Calculated properties

β-Si3N4 [P63/m], interstitial Si, charge -3, spin 1/2, about C3h symmetry, nucleus: Si with 4 N at 1.81 to 1.94 Å and 1 Si at 2.34 Å, 2.34 Å from the atom with the most spin, mean of 3 alike by DD-PBE0 on HSE06 geometries → integrated spin magnetization in the atom's Voronoi volume -0.005 electrons
silicon-I, zinc-carbon pair (Zn$_\text{Si}$–C$_\text{Si}$), charge 0, spin 1, about C3v symmetry, nucleus: Si with 4 Si at 2.35 to 2.37 Å, 2.35 Å from the atom with the most spin, mean of 3 alike by DFT-HSE06 → integrated spin magnetization in the atom's Voronoi volume 0.007 electrons, atomic s spin population ρ$_{s}$ (PAW sphere) -0.001 electrons, N$_{d}$↑ − N$_{d}$↓ in the atom's PAW sphere 0.002 electrons
low quartz (silica), interstitial fluorine atom (F$_\text{i}$), charge 0, spin 1/2, about C1 symmetry, nucleus: F with 1 Si at 1.62 Å, part of the defect, 3.64 Å from the atom with the most spin by PBEsol on HSE06 geometries → integrated spin magnetization in the atom's Voronoi volume 0.014 electrons
ordered Hf$_{0.5}$Zr$_{0.5}$O$_{2}$ [#7], substitutional carbon on the oxygen site (C$_\text{O}$), polar orthorhombic phase, Hf and Zr in alternate (001) planes, charge -1, spin 1/2, on the O site with 2 Hf and 2 Zr at a mean 2.19 Å, about C1 symmetry, nucleus: C with 2 Hf at 2.14 to 2.23 Å and 2 Zr at 2.19 to 2.21 Å, part of the defect and with the most spin by r²SCAN on HSE06 geometries (remark: this charge is never the stable one) → integrated spin magnetization in the atom's Voronoi volume 0.657 electrons
bixbyite indium(III) oxide, substitutional nickel on the indium site (Ni$_\text{In}$), charge 0, spin 1/2, on the In site with 6 O at a mean 2.18 Å, about Ci symmetry, nucleus: Ni with 6 O at 1.96 to 2.18 Å, part of the defect and with the most spin by DFT-HSE06 → integrated spin magnetization in the atom's Voronoi volume 1.015 electrons, atomic s spin population ρ$_{s}$ (PAW sphere) 0.008 electrons, spin-up minus spin-down p occupation in the atom's PAW sphere 0.003 electrons, N$_{d}$↑ − N$_{d}$↓ in the atom's PAW sphere 0.995 electrons
4H-silicon carbide, substitutional cobalt on the silicon site (Co$_\text{Si}$), 4H polytype, charge -2, spin 3/2, on the hexagonal site of Si, about C3v symmetry, nucleus: C with 3 Si at 1.82 Å and 1 Co at 2.03 Å, 2.03 Å from the atom with the most spin by r²SCAN on HSE06 geometries → integrated spin magnetization in the atom's Voronoi volume 0.064 electrons
monoclinic HfO2 [P21/c], interstitial Mo, charge -1, spin 1/2, about C1 symmetry, nucleus: Hf with 7 O at 2.03 to 2.26 Å, 3.59 Å from the atom with the most spin by DFT-HSE06 → integrated spin magnetization in the atom's Voronoi volume 0.005 electrons, N$_{d}$↑ − N$_{d}$↓ in the atom's PAW sphere 0.004 electrons
germanium-I, boron–vacancy pair (v$_\text{Ge}$–B$_\text{Ge}$), at the measured lattice, charge 0, spin 1/2, about Cs symmetry, nucleus: Ge with 4 Ge at 2.45 to 2.47 Å, 2.47 Å from the atom with the most spin, mean of 2 alike by r²SCAN on HSE06 geometries (remark: sensitive to the k-mesh) → integrated spin magnetization in the atom's Voronoi volume 0.044 electrons
hexagonal La2O3 [P-3m1], vacancy of O next to a vacancy of O, charge +1, spin 1/2, on the O site with 6 La at a mean 2.73 Å and the O site with 4 La at a mean 2.39 Å, about Cs symmetry, nucleus: La with 6 O at 2.33 to 2.74 Å, 6.69 Å from the atom with the most spin by PBEsol on HSE06 geometries → integrated spin magnetization in the atom's Voronoi volume 0.064 electrons
α-gallium nitride, vacancy-magnesium pair (v$_\text{Ga}$–Mg$_\text{Ga}$), charge -1, spin 3/2, about C1 symmetry, nucleus: Ga with 4 N at 1.93 to 1.95 Å, 5.15 Å from the atom with the most spin by PBEsol on HSE06 geometries → integrated spin magnetization in the atom's Voronoi volume 0.001 electrons
InGaZnO4 [P2/m], Pt on Ga's site, Ga and Zn ordered in rows, charge 0, spin 1/2, about Cs symmetry, nucleus: O with 2 Ga at 1.88 to 2.15 Å and 2 Zn at 1.99 Å, 3.61 Å from the atom with the most spin by r²SCAN on HSE06 geometries → integrated spin magnetization in the atom's Voronoi volume 0.011 electrons
Si2N2O [Cmc21], P on Si's site next to interstitial H, charge -1, spin 1/2, about C1 symmetry, nucleus: Si with 1 O at 1.62 Å and 3 N at 1.72 to 1.73 Å, 2.74 Å from the atom with the most spin by PBEsol on HSE06 geometries (remark: this charge is never the stable one) → integrated spin magnetization in the atom's Voronoi volume 0.007 electrons